short-circuited bottom SrRuO3(001) (SrO-terminated) / tetragonal P4mm BaTiO3(001) / top Pd(001) capacitor, 17 cation planes thick, ending in TiO2, cubic perovskite SrRuO3 and fcc Pd strained to fit the film, abrupt single-domain model, polarized away from the top interface, at the interface that the polarization points away from by r2SCAN+rVV10 (remark: not checked against measurements) => distance from the film's outermost cations to the electrode's first plane 2.21 Å, buckling of the electrode's first plane 0.00 Å, Bader charge of the nearer half of the electrode 0.73 e/nm², mean Bader charge of the film's outermost O -1.18 e, greatest height of the film's O beyond its outermost cations 0.09 Å
α-cristobalite SiO2(101) bearing 2.4 OSiMe3 groups and 2.4 OH groups per nm², reaction O-H* + WF6 → O-WF5* + HF (first ligand exchange), in-plane supercell area of 1.63 nm² by transition-state theory on HSE06-D3(BJ)//r2SCAN+rVV10 with a ωB97M-V cluster correction (remark: r2SCAN+rVV10 missed its lab check on barriers) => log10 of the rate of crossing the barrier in s⁻¹ (from the gas at 1 Torr, per free site, 100 °C) -9.6, log10 of the rate of crossing the barrier in s⁻¹ (from the gas at 1 Torr, per free site, 200 °C) -7.5, log10 of the rate of crossing the barrier in s⁻¹ (from the gas at 1 Torr, per free site, 300 °C) -6.1, log10 of the rate of crossing the barrier in s⁻¹ (from the gas at 1 Torr, per free site, 400 °C) -5.1, log10 of the rate constant of crossing the barrier in s⁻¹ (from the adsorbed state, 100 °C) -2.6, log10 of the rate constant of crossing the barrier in s⁻¹ (from the adsorbed state, 200 °C) 0.3
F on O's site in amorphous Ga-Zn oxide (Ga:Zn = 5:1), mean over sites by r2SCAN (remark: a learned potential made the glass; not checked against measurements) => Fermi level, counted upwards from the conduction band minimum, at which the ion takes two electrons and parts into a neutral O vacancy and a distant ion (charge +1) 0.14 eV
H2 adsorbed on Ir(211) precovered with 9.1 O per nm², 1.09 nm² cell by optB88-vdW//rev-vdW-DF2 (remark: the same calculation in rev-vdW-DF2 missed its lab check on clean surfaces; a pose with a barely broken bond is lower; an adsorbed state may be short-lived; the layer has a lower arrangement that the search missed; the search may have missed a lower arrangement of the layer) => adsorption energy (negative if bound) -0.12 eV
hexagonal La2O3, F_O–v_O pair, charge -2, spin 3/2, on the O site with 6 La at a mean 2.73 Å and the O site with 4 La at a mean 2.39 Å, about Cs symmetry, nucleus: La with 6 O at 2.31 to 2.73 Å and 1 F at 2.96 Å, 3.83 Å from the atom with the most spin by DD-PBE0 on HSE06 geometries (remark: the ground state is unsure) => net spin on the atom (in its Voronoi cell) 0.164 electrons
amorphous ternary oxide containing indium and zinc in a mole ratio of 1 to 3, O atom (bonded to 1 In and 3 Zn; to 1 In and 2 Zn without the defect; 3.31 Å from the defect) at interstitial H (charge -1; as a hydroxyl; nearest metals Zn at 2.5 Å, Zn at 2.6 Å, Zn at 2.7 Å, Zn at 2.7 Å and Zn at 2.8 Å) by r2SCAN (remark: such values missed their lab check; a learned potential made the glass; it may ionize in a larger cell; metals trap two of the electrons, and in HSE06 such forms are almost never as stable as charge +1; includes a lasting rearrangement of the glass) => quadrupole coupling C_Q of ¹⁷O -2.90 MHz, field-gradient asymmetry η 0.88
amorphous indium gallium zinc oxide with an atomic ratio of In:Ga:Zn = 3:1:1, In atom (bonded to 6 O; 3.46 Å from the defect) at interstitial H (charge -1; as a hydroxyl; nearest metals Zn at 2.4 Å, Zn at 2.7 Å, In at 2.7 Å, In at 2.9 Å and In at 2.9 Å) by r2SCAN (remark: such values missed their lab check, which had only other elements; a learned potential made the glass; metals trap two of the electrons, and in HSE06 such forms are almost never as stable as charge +1; includes a lasting rearrangement of the glass) => quadrupole coupling C_Q of ¹¹⁵In 182 MHz, field-gradient asymmetry η 0.71
ordered Mg0.75Cd0.25Te (space group No. 215), Si_Cd defect, alloy with an ordered atomic arrangement by r2SCAN+rVV10 with HSE06 band edges => highest stable charge 2 e